- YAgSn (space group P63mc): PBEsol + spin-orbit coupling Drude plasma frequency in the a direction 2.3 eV, c-axis plasma frequency 1.4 eV
- YAgSb2 (space group P4/nmm): PBEsol + spin-orbit coupling unscreened plasma frequency 4.3 eV, rms Fermi velocity √⟨v_F²⟩ 0.76 ×10⁶ m/s, spin-summed density of states at the Fermi energy 0.29 per eV per atom, electron-phonon coupling parameter λ$_{ep}$ 0.32, transport e-ph coupling strength (λ$_{tr}$) 0.38, median phonon energy weighted by α_tr²F(ω)/ω 15 meV
- Ca2Pd2Ag (space group Immm): r2SCAN Drude plasma frequency in the a direction 4.9 eV, plasma frequency along the b axis 5.2 eV, c-axis plasma frequency 4.2 eV
- Tb4MgIr (space group F-43m): r2SCAN unscreened plasma frequency 1.7 eV, rms Fermi velocity √⟨v_F²⟩ 0.19 ×10⁶ m/s, spin-summed density of states at the Fermi energy 0.79 per eV per atom, electron-phonon coupling parameter λ$_{ep}$ 0.51, transport e-ph coupling strength (λ$_{tr}$) 0.52, median phonon energy weighted by α_tr²F(ω)/ω 7.8 meV
- platinum tin silicide PtSnSi (space group No. 166): r2SCAN Drude plasma frequency in the a direction 7.8 eV, c-axis plasma frequency 5.5 eV
- Fe15Ir (space group Pm-3m): PBEsol majority-spin plasma energy 3.0 eV, majority-spin DOS at E$_F$ 0.65 per eV per atom, λ (majority spin) 0.27, λ$_{tr}$ (majority spin) 0.29, ħω_p (minority spin) 3.3 eV, minority-spin electronic density of states N_↓(E$_F$) 0.25 per eV per atom
- Ti$_4$GeN$_3$ (space group No. 194): r2SCAN Drude plasma frequency in the a direction 4.5 eV, c-axis plasma frequency 4.0 eV
- strontium platinum silicide SrPtSi (space group No. 198): PBEsol + spin-orbit coupling unscreened plasma frequency 2.5 eV, rms Fermi velocity √⟨v_F²⟩ 0.54 ×10⁶ m/s, Allen–Dynes logarithmically averaged phonon energy 15 meV, Allen–Dynes root-mean-square phonon frequency ω$_2$ 23 meV, EPC constant λ × second moment of the phonon energy ⟨ω²⟩ 89 meV², phonon energy ħω where cumulative λ(ω) reaches λ/2 14 meV